According to GLLB-SC, magnesium zirconate (MgZrO3) (No. 8) (biaxially strained by -2.4% in the (001) plane) (remark: doubtful) has an average electron effective mass of 1.67 m₀. According to PBE, Pb2HfTiS6 (Pmm2) (at 4 GPa) (remark: doubtful) has an average electron effective mass of 0.43 m₀. At the GLLB-SC level, Ga5Al3N8 (No. 8) (-1.5% [001] uniaxial strain) shows an average electron effective mass of 0.25 m₀. According to PBEsol, GeSi6 (No. 160) has an average electron effective mass of 0.26 m₀. According to PBEsol, TaNbO5 (No. 11) (+1.6% biaxial strain in (001), no Poisson relaxation) has an average electron effective mass of 0.66 m₀. According to r2SCAN+rVV10, Ge4SSe2Te (No. 6) (remark: doubtful) has an average electron effective mass of 0.28 m₀. At the SCAN level, In3GaO6 (No. 146) shows an average electron effective mass of 0.19 m₀. At the rev-vdW-DF2 level, manganese(II) iodide (MnI2) (No. 12) (+0.8% [010] uniaxial strain) (remark: doubtful) shows an average electron effective mass of 1.41 m₀. At the optB88-vdW level, Cu2ZnTiS4 (No. 121) shows an average electron effective mass of 1.11 m₀. At the PBEsol level, γ-magnesium orthosilicate (under +3.6% shear between [001] and [110]) shows an average electron effective mass of 0.38 m₀. According to PBEsol, InAl2BN4 (Pm) has an average electron effective mass of 0.29 m₀. At the PBE level, Pb2CdAs2 (No. 36) (remark: doubtful) shows an average electron effective mass of 0.34 m₀. At the rSCAN level, Mg2PI (No. 156) shows an average electron effective mass of 0.23 m₀. At the PBEsol level, GeSi2N4 (P21/m) (+3% biaxial strain in the (001) plane) shows an average electron effective mass of 0.40 m₀. At the LAK level, Mg3Zn3S5Se (No. 156) shows an average electron effective mass of 0.26 m₀. According to PBE, Ba2GaTaO6 (P4/mmm) has an average electron effective mass of 0.43 m₀. According to r²SCAN, HgSc2S4 (P-42m) has an average electron effective mass of 0.29 m₀. According to PBE, a 2D slab of BiSbI6 (uniaxial ε = +1% along the shortest lattice translation) has an average electron effective mass of 0.52 m₀. According to r2SCAN+rVV10, Mo3WSe8 (No. 44) (remark: doubtful) has an average electron effective mass of 0.58 m₀. At the PBEsol level, GaAl3P2As2 (Pm) (+0.8% uniaxial strain along [001]) (remark: doubtful) shows an average electron effective mass of 0.19 m₀. According to LDA, YBiGaN3 (No. 156) has an average electron effective mass of 0.16 m₀. At the PBE+D3(BJ) level, α-Si3N4 (P31c) (-1% biaxial strain in the (0001) plane) shows an average electron effective mass of 0.70 m₀. Measurements on Si3N4 (amorphous) find an electron mass of 0.5 m_e (film, approximate value). According to rev-vdW-DF2, Sn2ZrTiO6 (No. 25) (-3% [010] uniaxial strain) (remark: doubtful) has an average electron effective mass of 0.32 m₀. According to PBE+D4, Ga2Al2PAs3 (No. 8) (+2% [100] uniaxial strain) has an average electron effective mass of 0.08 m₀. According to LDA, Zr2HfTiO8 (P1) has an average electron effective mass of 2.27 m₀. At the PBE level, TaNb2PO10 (No. 99) (at the lattice parameters of TaNb2VO10) (remark: doubtful: the gap is so narrow that the bands may be inverted) shows an average electron effective mass of 0.38 m₀. At the PBEsol+D3(BJ) level, InGa5P6 (No. 8) shows an average electron effective mass of 0.13 m₀. According to WC, hexagonal gallium phosphide (+0.5% [1-100] uniaxial strain) has an average electron effective mass of 0.17 m₀. Experiment gives GaP (F-43m) an electron mass of 0.254 m_e (n-type, cyclotron mass, B along [100], pulsed-field cyclotron resonance). At the PBE level, Ba3Ti2SnO9 (Cmmm) (at 10 GPa) shows an average electron effective mass of 2.00 m₀. According to PBEsol+D3(BJ), InPS4 (No. 82) (external pressure of 1 GPa) has an average electron effective mass of 0.39 m₀. According to PBE, InGaAl2O6 (Cm) has an average electron effective mass of 0.29 m₀. According to PBE, VCoSi (No. 216) (biaxially strained by -3% in the (001) plane) has an average electron effective mass of 0.24 m₀.